Simulation summary

- MgO:Be (rock salt, 2 Be_Mg in 16 f.u.), one quasi-random cell, (111) film at 0% biaxial strain, space group Cm, pseudocubic axes a ≤ b ≤ c, single domain at 0 K and fixed strain: DFT-LDA (remark: the same calculation in r2SCAN+rVV10 missed its lab check; r2SCAN+rVV10 misses the rise in permittivity seen in real (Be,Mg)O films) smallest eigenvalue of the static dielectric tensor 9.20, principal static dielectric constant ε_2 (ε_1 ≤ ε_2 ≤ ε_3) 9.99, max. principal static k-value 10.4
- perovskite SrTiO₃ supercell of 4 formula units with 1 Ti replaced by Y and another 1 by Ta, lowest-energy configuration found, zero stress, space group P1, pseudocubic axes a ≤ b ≤ c, single-domain response at 0 K and constant strain: DFT-LDA (remark: the same calculation in r2SCAN+rVV10 missed its lab check; the cell is polar, so this may be a frozen ferroelectric's response; omits the quantum motion that keeps real SrTiO3 non-polar) smallest eigenvalue of the static dielectric tensor 30.5, principal static dielectric constant ε_2 (ε_1 ≤ ε_2 ≤ ε_3) 39.1, max. principal static k-value 86.4
- Ruddlesden-Popper Sr2TiO4, (001) film at +2% biaxial strain, space group I4/mmm, the ideal Ruddlesden-Popper cell's axes a ≤ b, single domain at 0 K and fixed strain: DFT-LDA (remark: the same calculation in r2SCAN+rVV10 missed its lab check; functionals disagree on whether it's polar) smallest eigenvalue of the static dielectric tensor 16.9, principal static dielectric constant ε_2 (ε_1 ≤ ε_2 ≤ ε_3) 710, max. principal static k-value 710
- perovskite phase of BaTiO₃, (110) film clamped to the lattice of SrRuO3, space group Amm2, pseudocubic axes a ≤ b, single domain at 0 K and fixed strain: DFT-LDA (remark: the same calculation in r2SCAN+rVV10 missed its lab check; the cell is polar, so this may be a frozen ferroelectric's response) smallest eigenvalue of the static dielectric tensor 64.9, principal static dielectric constant ε_2 (ε_1 ≤ ε_2 ≤ ε_3) 78.4, max. principal static k-value 121
- rutile TiO₂–ZrO₂ with (001) superlattice ordering, 1 and 3 cation planes in turn, stress-free, space group Cmmm, the ideal rutile cell's axes a ≤ b, single domain at 0 K and fixed strain: r²SCAN+rVV10 with PBEsol's Born charges and ε∞ (remark: this method missed its lab check; undoped rutile TiO2 comes out much too soft) smallest eigenvalue of the static dielectric tensor 59.9, principal static dielectric constant ε_2 (ε_1 ≤ ε_2 ≤ ε_3) 62.5, max. principal static k-value 78.6
- perovskite phase of SrSnO₃, (111) film at 0% biaxial strain, space group Pnma, pseudocubic axes a ≤ b ≤ c, single domain at 0 K and fixed strain: DFT-LDA (remark: not checked against measurements) smallest eigenvalue of the static dielectric tensor 14.9, principal static dielectric constant ε_2 (ε_1 ≤ ε_2 ≤ ε_3) 16.6, max. principal static k-value 16.9
- Ruddlesden-Popper phase Sr₄Ti₃O₁₀, stress-free, space group Cmce, the ideal Ruddlesden-Popper cell's axes a ≤ b, single domain at 0 K and fixed strain: DFT-LDA (remark: the same calculation in r2SCAN+rVV10 missed its lab check; functionals disagree over twofold along one direction; the soft mode is very sensitive to the pseudopotentials) smallest eigenvalue of the static dielectric tensor 35.5, principal static dielectric constant ε_2 (ε_1 ≤ ε_2 ≤ ε_3) 200, max. principal static k-value 209
- rutile TiO2 with 2 Al for Ti and 1 O vacancy in 16 formula units, lowest arrangement found, (110) film strained 50% of the way to the lattice of SnO2, space group Cm, the ideal rutile cell's axes a ≤ b, single domain at 0 K and fixed strain: DFT (PBEsol) (remark: the same calculation in r2SCAN+rVV10 missed its lab check; the rutile cell can't hold a distortion that may lower it; for one orientation of the dopants; the cell is polar, so this may be a frozen ferroelectric's response; undoped rutile TiO2 comes out much too soft) smallest eigenvalue of the static dielectric tensor 42.4, principal static dielectric constant ε_2 (ε_1 ≤ ε_2 ≤ ε_3) 114, max. principal static k-value 192
- Hf-substituted perovskite SrTiO₃ (6 Hf on Ti sites per 8 formula units), 1 SQS cell, unstressed, sp. gr. P21, a_pc ≤ b_pc ≤ c_pc, monodomain, 0 K, const. strain: DFT-LDA (remark: the same calculation in r2SCAN+rVV10 missed its lab check; the cell is polar, so this may be a frozen ferroelectric's response; omits the quantum motion that keeps real SrTiO3 non-polar) smallest eigenvalue of the static dielectric tensor 31.3, principal static dielectric constant ε_2 (ε_1 ≤ ε_2 ≤ ε_3) 35.8, max. principal static k-value 47.5
- rutile TiO₂ with 1 Ti replaced by Zr in a supercell of 8 formula units, single-domain C2/m phase at 0 K, (110) thin film with 0% in-plane biaxial strain, axes as in undistorted rutile, a ≤ b, strain held fixed: DFT-LDA (remark: the same calculation in r2SCAN+rVV10 missed its lab check; for one orientation of the dopants; undoped rutile TiO2 comes out much too soft) smallest eigenvalue of the static dielectric tensor 135, principal static dielectric constant ε_2 (ε_1 ≤ ε_2 ≤ ε_3) 152, max. principal static k-value 245
- perovskite SrHfO3, (001) film at +1% biaxial strain, space group Pnma, pseudocubic axes a ≤ b, single domain at 0 K and fixed strain: DFT-LDA (remark: not checked against measurements) smallest eigenvalue of the static dielectric tensor 27.6, principal static dielectric constant ε_2 (ε_1 ≤ ε_2 ≤ ε_3) 28.0, max. principal static k-value 33.2
- perovskite CaTiO3 with 7 Zr for Ti in 8 formula units, one quasi-random cell, stress-free, space group P-1, pseudocubic axes a ≤ b ≤ c, single domain at 0 K and fixed strain: DFT (PBEsol) (remark: the same calculation in r2SCAN+rVV10 missed its lab check; a very soft mode makes the permittivity uncertain along one axis; r2SCAN+rVV10 overestimates undoped CaTiO3's permittivity) smallest eigenvalue of the static dielectric tensor 51.5, principal static dielectric constant ε_2 (ε_1 ≤ ε_2 ≤ ε_3) 55.9, max. principal static k-value 108
- rutile-type TiO₂ with 1 Sc and 1 Ta substituted on the Ti sublattice per 8-formula-unit cell, most stable arrangement identified, unstressed, Cm (No. 8), ideal rutile frame with a ≤ b, mechanically clamped monodomain at 0 K: DFT-LDA (remark: the same calculation in r2SCAN+rVV10 missed its lab check; functionals give different space groups; the cell is polar, so this may be a frozen ferroelectric's response; undoped rutile TiO2 comes out much too soft) smallest eigenvalue of the static dielectric tensor 117, principal static dielectric constant ε_2 (ε_1 ≤ ε_2 ≤ ε_3) 160, max. principal static k-value 265
- rutile-phase TiO₂ containing 2 Al in place of Ti and 1 vacant O site per 8 formula units, (110)-oriented film constrained to the RuO₂ lattice, most stable arrangement tested, Cm phase, ideal rutile frame with a ≤ b, single-domain state at fixed strain and 0 K: r²SCAN+rVV10 with PBEsol's Born charges and ε∞ (remark: this method missed its lab check; the cell is polar, so this may be a frozen ferroelectric's response; undoped rutile TiO2 comes out much too soft) smallest eigenvalue of the static dielectric tensor 29.0, principal static dielectric constant ε_2 (ε_1 ≤ ε_2 ≤ ε_3) 32.2, max. principal static k-value 65.6
- rutile TiO₂ with 1 Ti replaced by Si in a supercell of 8 formula units, single-domain C2/m phase at 0 K, (001) thin film with 0% in-plane biaxial strain, axes as in undistorted rutile, a ≤ b, strain held fixed: DFT (PBEsol) (remark: the same calculation in r2SCAN+rVV10 missed its lab check; undoped rutile TiO2 comes out much too soft) smallest eigenvalue of the static dielectric tensor 76.0, principal static dielectric constant ε_2 (ε_1 ≤ ε_2 ≤ ε_3) 100, max. principal static k-value 151
- perovskite SrTiO₃ supercell of 4 formula units with 1 Ti replaced by In and another 1 by Nb, lowest-energy configuration found, zero stress, space group P1, pseudocubic axes a ≤ b ≤ c, single-domain response at 0 K and constant strain: r²SCAN+rVV10 with PBEsol's Born charges and ε∞ (remark: this method missed its lab check; functionals disagree on how polar it is; the cell is polar, so this may be a frozen ferroelectric's response; omits the quantum motion that keeps real SrTiO3 non-polar) smallest eigenvalue of the static dielectric tensor 56.5, principal static dielectric constant ε_2 (ε_1 ≤ ε_2 ≤ ε_3) 77.7, max. principal static k-value 147